Calculated properties

In–O bond cleavage in In(OH)F(H2O)-OIn(OH)2(H2O) (a cluster model of In2O3) by HF2⁻ in aqueous solution (pathway with the entering group first bound to the metal, at 1 M etchant with 3 more explicit waters) was studied in LC-ωPBE-D3(BJ)/SMD//B3LYP-D4 (remark: this method missed its lab check; includes the metal's uptake of water; the metal may hold too few waters; forms with a further bridge, which can be much lower, were left out), where its Gibbs free energy change at 25 °C from the separated reactants to transition state 1 (In-F bond-forming step) equals -34.2 kJ mol⁻¹, its free energy of intermediate 1 (bond not yet cleaved, new ligand other than water bound to the metal) at 25 °C with respect to the separated reactants equals -77.8 kJ mol⁻¹, its ΔG of TS2 vs. separated reactants (In–F formation, 25 °C) equals -35.1 kJ mol⁻¹, its ΔG(separated reactants → Int2) at 25 °C, with the bond still intact and a new ligand other than water on the metal equals -79.3 kJ mol⁻¹ and its G(TS3, In-O breaking) − ΣG(isolated reactants) at 25 °C equals -39.2 kJ mol⁻¹.
Within r2SCAN-D4/SMD//B3LYP-D4, the Si–Si bond-breaking reaction of OH⁻ with SiH3-SiH3, a cluster model for silicon, in water (no explicit water beyond the model, etchant concentration 1 mol·L⁻¹, associative mechanism) (remark: this method missed its lab check; the vibrations don't confirm a saddle; with so few waters the separated reactants lie too high, so the etchant seems too reactive) is found to have a Gibbs free energy change at 25 °C from the separated reactants to transition state 1 (Si-O bond-forming step) of 25.4 kJ mol⁻¹.
the aqueous-phase reaction of H2O with Si(OH)3-SiH2SiH3 (Si cluster model) that breaks the Si-Si bond (3 additional explicit water molecules, pure water, associative mechanism) was studied in ωB97M-V/C-PCM//B3LYP-D4 (remark: this method missed its lab check; in ωB97M-V/SMD it lies below a neighboring minimum, so is no barrier from that side), where its Gibbs free energy change at 25 °C from the separated reactants to transition state 1 (Si-O bond-forming step) equals 54.8 kJ mol⁻¹.
the aqueous cleavage of the In-As bond of In(OH)2(H2O)-AsH2 (a cluster model of InAs) by HBr (3 further explicit waters, etchant at 1 mol/L, its parts already together, a path on which the metal first binds the new group) was studied in ωB97M-V/C-PCM//B3LYP-D4 (remark: this method missed its lab check; includes the metal's uptake of water; the metal may hold too few waters), where its Gibbs free energy change at 25 °C from the separated reactants to transition state 1 (In-Br bond-forming step) equals -66.3 kJ mol⁻¹, its ΔG(separated reactants → Int2) at 25 °C, with the bond still intact and a new ligand other than water on the metal equals -35.5 kJ mol⁻¹ and its ΔG of the product complex vs. separated reactants (25 °C) equals -39.3 kJ mol⁻¹.
Within r2SCAN-D4/SMD//B3LYP-D4, the aqueous cleavage of the Si-O bond of Si-OH at a bridgehead of the cage Si(OSiH2O)3SiH (a cluster model of SiO2) by acid hydrolysis with H3O⁺ (3 further explicit waters, etchant at 1 mol/L, associative path) (remark: this method missed its lab check; in ωB97M-V/SMD it lies below a neighboring minimum, so is no barrier from that side; probably too high, as the hydronium must stay beside the bond) is found to have a Gibbs free energy difference ΔG at 25 °C of transition state 1 (Si-O formation accompanied by H transfer) with respect to the sum of the isolated reactants of 74.0 kJ mol⁻¹ and a free-energy change from the separated reactants to the second transition state (Si–O bond scission accompanied by hydrogen transfer) at 25 °C of 75.7 kJ mol⁻¹.
Within r2SCAN-D4/SMD//B3LYP-D4, scission of the Sn-O bond of Sn(OH)3-OZn(OH)(H2O)2 by HF in aqueous medium, with Sn(OH)3-OZn(OH)(H2O)2 a cluster model of an oxide of In, Ga, Zn or Sn such as IGZO or ITO (pathway with the entering group first bound to the metal, at 1 M etchant with 3 more explicit waters) (remark: this method missed its lab check; includes the metal's uptake of water; the metal may hold too few waters; forms with a further bridge, which can be much lower, were left out) is found to have a Gibbs free energy change at 25 °C from the separated reactants to transition state 1 (Sn-F bond-forming step) of -91.5 kJ mol⁻¹, a ΔG(INT) relative to isolated reactants (bond unbroken, new metal-bound group other than H₂O, T = 25 °C) of -142.0 kJ mol⁻¹, a ΔG(isolated reactants → transition state 2) for cleavage of the Sn–O bond at 25 °C of -80.4 kJ mol⁻¹ and a ΔG of the product complex vs. separated reactants (25 °C) of -119.6 kJ mol⁻¹.
the H2O2-mediated scission of Ge-O in Ge(OH)3-OH, in water, with H2O2 keeping its O-O bond (3 additional explicit H₂O, etchant at 1 mol L⁻¹, associative reaction path) was studied in r2SCAN-D4/SMD//B3LYP-D4 (remark: this method missed its lab check; in ωB97M-V/SMD it lies below a neighboring minimum, so is no barrier from that side), where its Gibbs free energy difference ΔG at 25 °C of transition state 1 (Ge-O formation accompanied by H transfer) with respect to the sum of the isolated reactants equals 31.0 kJ mol⁻¹.
the aqueous cleavage of the In-O bond of [In(OH)3-OSi(OH)3]⁻ (a cluster model of a silicate of In) by H3PO4 (3 further explicit waters, etchant at 1 mol/L, a path on which the metal first binds the new group) was studied in PBE0-D3(BJ)/SMD//B3LYP-D4 (remark: this method missed its lab check; includes the metal's uptake of water; the metal may hold too few waters; forms with a further bridge, which can be much lower, were left out), where its Gibbs energy of the first transition state relative to the separated reactants (In-O forms and In-O breaks, 25 °C) equals -33.2 kJ/mol and its ΔG of the product complex vs. separated reactants (25 °C) equals -58.6 kJ mol⁻¹.
Within LC-ωPBE-D3(BJ)/SMD//B3LYP-D4, cleavage of Ge–O in Ge(GeH3)3–OGeH3 by HF2⁻ (aq.), native Ge oxide cluster model (3 additional explicit H₂O, etchant at 1 mol L⁻¹, associative reaction path) (remark: this method missed its lab check; no saddle was found, so a constrained structure stands in for it) is found to have a Gibbs free energy change at 25 °C from the separated reactants to transition state 1 (Ge-F bond-forming step) of 54.0 kJ mol⁻¹.
reaction of Sn(CH3)(OH)2-OSn(OH)2CH3 with HF2⁻ in water breaking the Sn-O bond (cluster model of a tin-oxo resist) (pathway with the entering group first bound to the metal, at 1 M etchant with 3 more explicit waters) was studied in r2SCAN-D4/SMD//B3LYP-D4 (remark: this method missed its lab check; in ωB97M-V/SMD it lies below a neighboring minimum, so is no barrier from that side; includes the metal's uptake of water; the metal may hold too few waters; forms with a further bridge, which can be much lower, were left out), where its Gibbs free energy difference ΔG at 25 °C of transition state 1 (Sn-F formation accompanied by H transfer) with respect to the sum of the isolated reactants equals -16.8 kJ mol⁻¹.
the aqueous cleavage of the Si-F bond of Si(OSiH3)3-F (a cluster model of fluorinated SiO2) by OH⁻ (3 additional explicit H₂O, etchant at 1 mol L⁻¹, associative reaction path) was studied in ωB97M-V/C-PCM//B3LYP-D4 (remark: this method missed its lab check; no saddle was found, so a constrained structure stands in for it), where its Gibbs free energy change at 25 °C from the separated reactants to transition state 1 (Si-O bond-forming step) equals 39.3 kJ mol⁻¹.
HF2⁻-induced Si–Si cleavage of Si(SiH3)F2-SiH3 in water (cluster model for Si) (no explicit water beyond the model, etchant concentration 1 mol·L⁻¹, associative mechanism) was studied in PBE0-D3(BJ)/SMD//B3LYP-D4 (remark: this method missed its lab check; no saddle was found, so a constrained structure stands in for it; in ωB97M-V/SMD it lies below a neighboring minimum, so is no barrier from that side; with so few waters the separated reactants lie too high, so the etchant seems too reactive), where its Gibbs free energy change at 25 °C from the separated reactants to transition state 1 (Si-F bond-forming step) equals 24.5 kJ mol⁻¹.
Within PBE0-D3(BJ)/SMD//B3LYP-D4, the wet-etch step in which aqueous F⁻ breaks the Si-O bond of the SiO2 cluster model SiF3-OSiH3 (+1 explicit H2O, [etchant] = 1 M, associative route) (remark: this method missed its lab check; no saddle was found, so a constrained structure stands in for it; with so few waters the separated reactants lie too high, so the etchant seems too reactive) is found to have a Gibbs free energy difference ΔG at 25 °C of transition state 1 (Si-O formation accompanied by H transfer) with respect to the sum of the isolated reactants of 29.5 kJ mol⁻¹.
acid hydrolysis of the Si-O bond in the SiH(CH3)2-OSiH3 cluster model of a silylated oxide or low-k film by H3O⁺ in aqueous solution (3 additional explicit H₂O, etchant at 1 mol L⁻¹, associative reaction path) was studied in DLPNO-CCSD(T)/CBS//B3LYP-D4 plus ωB97M-V/SMD solvation (remark: this method missed its lab check; in ωB97M-V/SMD it lies below a neighboring minimum, so is no barrier from that side; probably too high, as the hydronium must stay beside the bond), where its Gibbs activation energy ΔG‡ of TS1 measured from the separate reactants (2 H transfers with formation of the Si-O bond, 25 °C) equals 89.0 kJ mol⁻¹ and its ΔG(isolated reactants → transition state 2) for cleavage of the Si–O bond at 25 °C equals 72.8 kJ mol⁻¹.
Within LC-ωPBE-D3(BJ)/SMD//B3LYP-D4, the aqueous oxidation of the Ge-Sn bond of Ge(OH)3-SnH3 (a cluster model of GeSn) by peracetic acid (3 further explicit waters, etchant at 1 mol/L, multistep oxidation) (remark: this method missed its lab check; a structure keeps a stray imaginary mode) is found to have a Gibbs free energy change at 25 °C from the separated reactants to transition state 1 (Ge-O bond-forming step) of 79.5 kJ mol⁻¹.
Within ωB97M-V/SMD//B3LYP-D4, the aqueous Ge–O bond-breaking reaction between H2O and Ge(OH)3-OSiH3 (a molecular model of the oxide of SiGe) (associative path, 1 extra explicit water, pure water) (remark: this method missed its lab check; in ωB97M-V/SMD it lies below a neighboring minimum, so is no barrier from that side) is found to have a Gibbs free energy change at 25 °C from the separated reactants to transition state 1 (Ge-O bond-forming step) of 30.2 kJ mol⁻¹.